Calculated properties

GGA-PBEsol gives orthorhombic Zr3HfO8 [Immm] a theoretical E_g (direct) of 3.574 eV. GGA-PBEsol predicts that cubic Ga3BAs4 [P-43m] has a theoretical E_g (direct) of 0.499 eV.